First-principles data

With SevenNet-0 (machine-learned potential), we obtain for Pt4Ni4GeSi7 (Pm) (remark: without LO-TO splitting) a highest zone-center phonon of 363 cm-1. Calculations on LiAg₂PS₄ (No. 121) with PET-OMat-S (machine-learned potential) (remark: without LO-TO splitting) yield a highest zone-center phonon of 479 cm-1. With MACE-MPA-0 (machine-learned potential), we obtain for Ba₂Zr₂Se₃Te₃ (No. 187) (remark: without LO-TO splitting) a highest zone-center phonon of 215 cm-1. With DFT (PBEsol), we obtain for SnSiO₄ (No. 65) (remark: without LO-TO splitting) a highest zone-center phonon of 826 cm-1. Calculations on zincblende gallium bismuthide (No. 216) (ε_biax = -2% in the (110) plane) with DFT (PBE) (remark: without LO-TO splitting) yield a highest zone-center phonon of 178 cm-1. Calculations on In₄P₃As (No. 25) with PET-MAD-S 1.6 (machine-learned potential) (remark: without LO-TO splitting) yield a highest zone-center phonon of 326 cm-1. Calculations on InAlPSb (No. 25) with DFT (PBEsol) (remark: without LO-TO splitting) yield a highest zone-center phonon of 366 cm-1. With PET-OMat-S (machine-learned potential), we obtain for Hf₃Fe₆Sn₂C (No. 164) (remark: without LO-TO splitting) a highest zone-center phonon of 312 cm-1. With DFT-LDA, we obtain for fluorite-type nickel disilicide (ε_biax = -1.5% in the (001) plane) (remark: without LO-TO splitting) a highest zone-center phonon of 355 cm-1. Calculations on SiGe₇ (No. 215) (ε_biax = +1% in the (110) plane) with Tersoff (force field) (remark: without LO-TO splitting) yield a highest zone-center phonon of 407 cm-1. With MACE-MPA-0 (machine-learned potential), we obtain for LaMnGa₂ (No. 123) (remark: without LO-TO splitting) a highest zone-center phonon of 168 cm-1. Calculations on a sheet of MnCl2 with MACE-MPA-0 (machine-learned potential) (remark: without LO-TO splitting) yield a highest zone-center phonon of 248 cm-1.